Simulation summary

With optB88-vdW, we obtain for beta-quartz germanium oxide [#180] (at 12 GPa) a hole mass (harmonic mean over directions) of 2.342 m_e.